First-principles data

With ωB97X-D3(BJ), we obtain for the activated complex through which H2 oxidatively adds to RhCl(PF3)2 in the gas phase to yield RhH2Cl(PF3)2 (step 2 of 2 on the singlet surface) an imaginary frequency magnitude of 432 1/cm and a net charge of the first reactant fragment from Hirshfeld population analysis of 0.03 e.
With ωB97X-D3(BJ), we obtain for the transition state of the gas-phase abstraction Rh(cod)Cp + CH3 → Rh(cyclo[CH2CH2CHCHCH2CHCHCH])Cp + CH4 (doublet path; cod: 1,5-cyclooctadiene) an imaginary frequency magnitude of 1560 1/cm, a net charge of the first reactant fragment from Hirshfeld population analysis of 0.03 e and a Nα − Nβ on the first reactant fragment of 0.45.
With ωB97X-D3(BJ), we obtain for the NbF5 + Si2H6 → Nb(SiH3)F4 + SiH3F silylation transition state in the gas phase (S = 0 pathway) an imaginary frequency magnitude of 256 1/cm, a length of the extra niobium-silicon bond connecting the two reaction partners of 3.15 Å, an order of the additional niobium-silicon bond between the two reacting species from Mayer analysis of 0.18, a length of the extra niobium-hydrogen bond connecting the two reaction partners of 2.08 Å, an order of the additional niobium-hydrogen bond between the two reacting species from Mayer analysis of 0.30 and a net charge of the first reactant fragment from Hirshfeld population analysis of -0.16 e.
With ωB97X-D3(BJ), we obtain for the transition state of the gas-phase oxidative addition Ni(CO)3 + SiH2Cl2 → Ni(SiH2Cl)Cl(CO)3 (singlet path) an imaginary frequency magnitude of 52 1/cm, a C–Si bond length for the shorter additional bond between the two reactants of 2.65 Å, a Mayer bond order of the shorter additional C-Si bond between the two reactants of 0.17, a carbon–silicon interatomic distance (longer additional reactant–reactant bond) of 2.67 Å, a C-Si Mayer bond index for the longer of the additional bonds between the reactant fragments of 0.18 and a net charge of the first reactant fragment from Hirshfeld population analysis of 0.33 e.
Calculations on the transition state of the gas-phase protolysis Ni(tmeda)Cl2 + HCOOH → Ni(tmeda)(HCOO)Cl + HCl (triplet path; tmeda: tetramethylethylenediamine) with ωB97X-D3(BJ) yield an imaginary frequency magnitude of 88 1/cm, a net charge of the first reactant fragment from Hirshfeld population analysis of 0.23 e and a Nα − Nβ on the first reactant fragment of 1.95.
Calculations on the transition state of the gas-phase ligand exchange TiI4 + SiH2Cl2 → TiHI3 + SiHCl2I (singlet path) with ωB97X-D3(BJ) yield an imaginary frequency magnitude of 62 1/cm, a length of the extra titanium-silicon bond connecting the two reaction partners of 3.16 Å, an order of the additional titanium-silicon bond between the two reacting species from Mayer analysis of 0.20 and a net charge of the first reactant fragment from Hirshfeld population analysis of 0.14 e.
With ωB97X-D3(BJ), we obtain for the transition-state structure for vapor-phase formation of Si(CH3)3(OSiH2OSiH2OSiH2OSiH2Cl) from SiCl(CH3)3 and cyclo-(OSiH2OSiH2OSiH2OSiH2) (singlet path; second reactant: a molecular model of a siloxane ring of four Si; surface modeled: silica) an imaginary frequency magnitude of 102 1/cm and a net charge of the first reactant fragment from Hirshfeld population analysis of -0.08 e.
Calculations on the TS of the addition channel leading to W(OH)2Cl4 in the gas-phase reaction of WOCl4 with H2O (S = 0 pathway) with ωB97X-D3(BJ) yield an imaginary frequency magnitude of 1467 1/cm and a net charge of the first reactant fragment from Hirshfeld population analysis of -0.09 e.
Calculations on the transition state of the gas-phase reaction MoO2Br2 + SiH3OSiOSiH3 → MoO2(SiBr(OSiH3)2)Br (singlet path, step 2 of 2; second reactant: a molecular model of a twofold Si, which is a silylene; surface modeled: silica) with ωB97X-D3(BJ) yield an imaginary frequency magnitude of 28 1/cm and a net charge of the first reactant fragment from Hirshfeld population analysis of -0.12 e.
With ωB97X-D3(BJ), we obtain for the transition state of the gas-phase ligand exchange SiH3N(CH3)2 + SiH3N(CH3)2 → SiH2(N(CH3)2)2 + SiH4 (S = 0 pathway) an imaginary frequency magnitude of 330 1/cm, a length of the additional Si–Si bond between the two reactants of 2.83 Å, a MBO of the additional inter-reactant Si–Si bond of 0.14 and a net charge of the first reactant fragment from Hirshfeld population analysis of -0.04 e.
Calculations on the TS of the addition channel leading to V(OH)Cl4 in the gas-phase reaction of VOCl3 with HCl (S = 0 pathway) with ωB97X-D3(BJ) yield an imaginary frequency magnitude of 760 1/cm and a net charge of the first reactant fragment from Hirshfeld population analysis of 0.08 e.
With ωB97X-D3(BJ), we obtain for the transition state of the gas-phase reaction Mo(CO)5 + HOSiH2OSiH2OH → MoH(OSiH2OSiH2OH)(CO)5 (singlet path; second reactant: a molecular model of a pair of neighbouring silanols; surface modeled: silica) an imaginary frequency magnitude of 1201 1/cm, a length of the extra carbon-hydrogen bond connecting the two reaction partners of 1.63 Å, an order of the additional carbon-hydrogen bond between the two reacting species from Mayer analysis of 0.21 and a net charge of the first reactant fragment from Hirshfeld population analysis of 0.25 e.